DFT results

Crystal, Space group, System, Functional, Remark, Result
Mo2Ti2CN, I-4m2, -, PBE, -, electronic density of states near the Fermi level (within about 0.4 eV) 0.716 states/eV per atom
Nb4S3Se5, P3m1, -, LDA, doubtful, electronic density of states near the Fermi level (within about 0.4 eV) 0.711 states/eV per atom
SnGeSi, P3m1, "neutral Sn vacancy (next to 4 Ge), 24-atom cell", LDA, -, electronic density of states near the Fermi level (within about 0.4 eV) 0.324 states/eV per atom
infinite-layer CuCaO2, -, -, AM05, -, electronic density of states near the Fermi level (within about 0.4 eV) 0.205 states/eV per atom
HgKSb, P-6m2, -, PBE, doubtful, electronic density of states near the Fermi level (within about 0.4 eV) 0.084 states/eV per atom
TiHfC, R3m, +0.5% biaxial strain in the (0001) plane, PBEsol, -, electronic density of states near the Fermi level (within about 0.4 eV) 0.586 states/eV per atom
Ni2CoFeB4, Pm, "substitutional Mn on the Fe site (MnFe), 1 in every 4 substituted", r2SCAN, -, electronic density of states near the Fermi level (within about 0.4 eV) 0.395 states/eV per atom
TaCrSe4, Pmn2_1, -, rev-vdW-DF2, -, electronic density of states near the Fermi level (within about 0.4 eV) 0.382 states/eV per atom; spin polarization P close to the Fermi level 13.65 %; largest atomic spin magnetic moment 2.609 μ_B